When cubic strontium cobalt tungstate (Sr2CoWO6) (Fm-3m, No. 225) is calculated with GGA-PBEsol, the calculated band gap is 0.0 eV. We ran HSE06@PBE on Rb2LiRhBr6 (P-3m1) and found that its calculated smallest direct gap is 2.966 eV. When Au (Fm-3m) is calculated with GGA-PBE, the lattice constant a is 4.175 Å, the density is 17.98 g/cm³, the mean distance to the nearest neighbour is 2.952 Å and the shortest distance from Au to another atom is 2.952 Å. As measured, it has a = 4.07 Å (face-centered cubic, 293 K, printed as angstrom, possibly old kX scale) and a density of 19.3 g/cm³ (pure). We ran r²SCAN on tetragonal Ba2MnO6V (P4/mmm, No. 123) and found that its magnetic moment is 0.4 μB per atom.